DFT results

Formula	Symmetry	Case	Theory	eQV_zz(Os) [mm/s]	Electric field gradient (EFG) V_zz at osmium nuclei [×10²¹ V/m²]	EFG asymmetry (Os)
CaOs₂P₂ (calcium osmium phosphide)	I4/mmm	189Os Mössbauer resonance	r2SCAN	8.70	12.2	0.00
NaOsF₆ (sodium osmium fluoride)	Fm3̄m	189Os Mössbauer resonance	r2SCAN	-0.01	-0.009	0.00